{"compound": "wurtzite GaN", "system": "As_N-V_N complex, charge 0, spin 1/2, about Cs symmetry, nucleus: Ga with 2 N at 1.96 to 1.97 Å, 1 As at 2.31 Å and 1 Ga at 2.61 Å, 3.15 Å from the atom with the most spin", "method": "r2SCAN on HSE06 geometries", "quadrupole coupling eQVzz/h of ⁶⁹Ga [MHz]": 13.7, "net spin on the atom (in its Voronoi cell) [electrons]": 0.140}
{"compound": "β-Ga2O3", "space_group": "C2/m", "system": "Fe on Ga's site, charge 0, spin 5/2, on the Ga site with 6 O at a mean 2.00 Å, about Cs symmetry, nucleus: Ga with 6 O at 1.94 to 2.07 Å, 3.05 Å from the atom with the most spin, mean of 2 alike", "method": "HSE06", "quadrupole coupling eQVzz/h of ⁶⁹Ga [MHz]": 9.36, "field-gradient asymmetry η": 0.12, "net spin on the atom (in its Voronoi cell) [electrons]": 0.003, "net s spin on the atom (in its PAW sphere) [electrons]": 0.001, "net p spin on the atom (in its PAW sphere) [electrons]": 0.001, "net d spin on the atom (in its PAW sphere) [electrons]": 0.001}
{"compound": "monoclinic ZnGaInO4", "space_group": "P2/m", "system": "N_O, Ga and Zn ordered in rows, charge 0, spin 1/2, on the O site with 2 Ga and 2 Zn at a mean 2.03 Å, about Cs symmetry, nucleus: Ga with 4 O at 1.87 to 2.20 Å and 1 N at 1.92 Å, 1.92 Å from the atom with the most spin, mean of 2 alike", "method": "PBEsol on HSE06 geometries", "remark": "the sign means little, as η is near 1", "quadrupole coupling eQVzz/h of ⁶⁹Ga [MHz]": 18.1}